{"compound": "alpha-cristobalite SiO2 (101) surface, single silanol coverage 4.9 /nm²", "system": "reaction O-WCl4* + Si2H6 → O-WHCl3* + SiH2(SiH3)Cl (ligand swap with a co-reactant; following O-H* + WCl5 → O-WCl4* + HCl; the grafted W is bonded to one O and one OH of the surface), surface supercell of 1.63 nm²", "method": "r²SCAN+rVV10", "remark": "the reference surface relaxed to a lower form", "W-H distance at the transition state (a bond that the reaction forms) [Å]": 1.81, "Si-Cl distance at the transition state (a bond that the reaction forms) [Å]": 2.43, "H-Si distance at the transition state (a bond that the reaction breaks) [Å]": 1.69, "W-Cl distance at the transition state (a bond that the reaction breaks) [Å]": 2.50, "lower bound on the transition state's imaginary frequency [cm-1]": 203}